Calculations on the (110) face of HfZr4C4N (I4/mmm) (4.6 Å thin film) with HSE06 hybrid DFT yield a near-Fermi-level density of states (DOS, window half-width ≈ 0.2 eV) of 0.209 states/eV per atom.

Calculations on an atomically thin sheet of ZrTi2Te6 (P-31m) (2-layer-thick film) with r²SCAN+rVV10 yield a near-Fermi-level density of states (DOS, window half-width ≈ 0.2 eV) of 0.375 states/eV per atom.

Calculations on the (110) face of L21 MnRh2Al (4.2 Å thin film) with r2SCAN meta-GGA yield a near-Fermi-level density of states (DOS, window half-width ≈ 0.2 eV) of 0.680 states/eV per atom and a maximum spin magnetic moment on a single atom of 4.155 μ_B.

With r2SCAN meta-GGA, we obtain for the (001) surface of CaCo4Sn6 (I-42m) (9.3 Å film) a near-Fermi-level density of states (DOS, window half-width ≈ 0.2 eV) of 0.414 states/eV per atom.

Calculations on the (110) face of HfWO4 (I41md) (9.6 Å thin film) with DFT (PBEsol) yield a near-Fermi-level density of states (DOS, window half-width ≈ 0.2 eV) of 0.283 states/eV per atom.

Calculations on the (0001) face of RhZn2Ga (P63/mmc) (15.8 Å thin film) with DFT (PBEsol) yield a near-Fermi-level density of states (DOS, window half-width ≈ 0.2 eV) of 0.467 states/eV per atom.

With r²SCAN+rVV10, we obtain for the (110) face of MgScHfFe (P4mm) (4.3 Å thin film) a near-Fermi-level density of states (DOS, window half-width ≈ 0.2 eV) of 0.898 states/eV per atom.

Calculations on the (10-11) face of Sc2C (R-3m) (14.1 Å thin film) with HISS yield a near-Fermi-level density of states (DOS, window half-width ≈ 0.2 eV) of 0.565 states/eV per atom.